the reaction Si2H6* → SiH3SiH2* + H* on Si-terminated C54-TiSi2(111) by optB88-vdW//rev-vdW-DF2 (remark: not checked against measurements) -> Δ_rE for separately adsorbed species -0.34 eV
isolated neutral P–I atom pair, lowest state identified, atoms colliding head-on, vs. initial relative kinetic energy by scalar-relativistic ωB97M-V (remark: not checked against measurements) -> r_min at 1000 eV 0.573 Å, r_min at 3000 eV 0.3844 Å
SiHCH₃* dissociation to SiCH₃* + H* at the (111) surface of nickel by rev-vdW-DF2 (remark: not checked against measurements) -> Δ_rE for separately adsorbed species -0.36 eV
a free-standing (001) film of 6 cation layers cut from polar orthorhombic (Pca21) HfO2, polar axis c, 1×2 cell, with 3 × (F⁻ added on the positive face and O replaced by F on the negative face) per 52 Å² cell by HSE06 on r2SCAN+rVV10 geometries (remark: this method missed its lab check; it may have no barrier to the lower form; only metastable; the k-mesh can miss a band edge) -> depth of the bulk valence band maximum below the vacuum level of the positive polar face 8.53 eV, IP (bulk VBM, P⁻ surface) 9.11 eV